Computed values

When hexagonal Sr₂CuZnSi₂ [P-6m2, #187] is calculated with DFT (PBEsol), the lowest plasma frequency ωp along any direction is 0.26 eV, the maximum plasma frequency over all directions is 4.42 eV, the root-mean-square band velocity at EF is 6.77 10⁵ m/s, the resistivity–MFP product is 27.3 10⁻¹⁶ Ω m², the ρλ figure of merit along the optimum axis is 18.3 10⁻¹⁶ Ω m² and the charge-current spin polarization Pj (majority spin positive) is 0.0 %.
When delafossite CuRhO₂ [R-3m, #166] is calculated with r2SCAN meta-GGA, the frequency shift per unit pressure of the highest Gamma-point phonon is 4.69 cm⁻¹ per GPa, the Grüneisen parameter γ of the highest Γ-point mode is 1.17, the pressure slope dν/dP of the highest-wavenumber Raman band is 4.90 cm⁻¹ per GPa, the minimum Grüneisen parameter of zone-center modes above 50 cm⁻¹ is -0.22, the hydrostatic bulk modulus is 173 GPa and the maximum zone-center phonon frequency without the nonanalytic correction is 695 1/cm.
We ran HSE06 hybrid DFT on tetragonal CuAl₂AsSe₂ [I-4m2, #119] and found that its ΔEf is -0.73 eV per atom.
We ran Boltzmann equation in PET-MAD, on a structure that the potential relaxed and DFT didn't on rhombohedral La₂CoAlO₆ [R-3, #148] (temperature: 300) and found that its relative coherence contribution to the lattice thermal conductivity at room temperature (BTE, machine-learned potential) is 10 %, its τ_4ph⁻¹/τ_tot⁻¹ for heat-carrying phonons at room temperature (machine-learned potential, Boltzmann equation) is 9 % and its MLIP-BTE mean free path Λ50 at 50% thermal conductivity accumulation at room temperature is 5.0 nm.